AlZrSr2O6 (I4/mmm, No. 139); TASK; density of electronic states g(E) within roughly 0.4 eV on either side of the Fermi level: 0.477 states/eV per atom
CdPb2SeTe2 (C2/m, No. 12), (110)-oriented surface, 8.3 Å film; PBEsol; E_vac − E_VBM: 4.73 eV